Computed values

Within DFT-LDA, Pt substituting for Ni in HfNiSi2 in P4/nmm (1 in 8) (remark: doubtful: it includes the strain energy of another functional's geometry) is found to have a substitution energy E_sub of 0.1 eV.
Within HSE, Ag incorporated on the Rh sublattice (site 1 of 2) in Rh2CoAl4 intermetallic in P4/mmm (substituted fraction x = 1/8) is found to have a substitution energy E_sub of 3.3 eV.
Within r²SCAN, P incorporated on the S sublattice in Cd4SSe3 in Pmm2 (substituted fraction x = 1/4) is found to have a substitution energy E_sub of 2.5 eV.
Cd incorporated on the Sn sublattice in CaLaPt4Sn2 intermetallic in P-6m2 (substituted fraction x = 1/8) was studied in HSE (remark: doubtful: it includes the strain energy of another functional's geometry), where its substitution energy E_sub equals 0.7 eV.
Within HSE, Pb incorporated on the In sublattice in chalcopyrite silver indium telluride (substituted fraction x = 1/8) (remark: doubtful: it includes the strain energy of another functional's geometry) is found to have a substitution energy E_sub of 1.2 eV.
Within SevenNet-l3i5 (machine-learned potential), Au substituting for Pd in Ca2PtPdSn4 in Amm2 (1 in 4) (remark: doubtful: it relaxed to a cell whose proportions differ from the given one's by over 8%) is found to have a substitution energy E_sub of 0.6 eV.
Within HSE, vanadium incorporated on the Sc sublattice (site 1 of 2) in scandium sesquisulfide (Sc2S3) in Fddd (substituted fraction x = 1/16) is found to have a substitution energy E_sub of 2.1 eV.
Within r²SCAN, a substitutional vanadium atom in gold (Au) in Fm-3m (substituted fraction x = 1/27) is found to have a substitution energy E_sub of -0.1 eV.
V substituting for Ge in Ge2As2Te5 in P-3m1 (1 in 8) was studied in DFT-LDA (remark: doubtful: it includes the strain energy of another functional's geometry), where its substitution energy E_sub equals 0.6 eV.
Within HSE, Si incorporated on the P sublattice in KAu2PSe4 in I222 (substituted fraction x = 1/4) (remark: doubtful: it includes the strain energy of another functional's geometry) is found to have a substitution energy E_sub of -0.4 eV.
Within r²SCAN, Nb substituting for Mo (site 1 of 2) in TaWMo2Se8 in Cm (1 in 4) (remark: doubtful: it includes the strain energy of another functional's geometry) is found to have a substitution energy E_sub of -0.7 eV.
Zn incorporated on the Al sublattice (3-fold site) in LaRhAl5 intermetallic in P4/mmm (substituted fraction x = 1/20) was studied in mBEEF (remark: doubtful: it includes the strain energy of another functional's geometry), where its substitution energy E_sub equals 0.5 eV.